Computed values

OFR2 run on NaTiFeBiO6 (space group R3) (remark: doubtful: it includes the strain energy of another functional's geometry) finished: energy of mixing from NaFe2BiO6 and NaTi2BiO6 in the R3 structure = 51.17 meV/atom